DFT results

Within r2SCAN+rVV10, Ti15S28 (P312) (orbitals: S Ti) is found to have a relative contribution of sulfur s orbitals to the Fermi-level density of states of an unsupported layer of 1 %, a relative S p orbital weight at the Fermi energy of a free-standing single layer of 16 %, a relative contribution of titanium s orbitals to the Fermi-level density of states of an unsupported layer of 1 % and a monolayer Ti(d) PDOS fraction at EF of 79 %.